Calculated properties

Crystal & Space group & Method & Formation energy [eV per atom] \\
\hline
Rb$_{2}$Bi$_{2}$(SeO$_{3}$)$_{3}$F$_{2}$ & Cm, #8 & DFT (r2SCAN) & -1.5 \\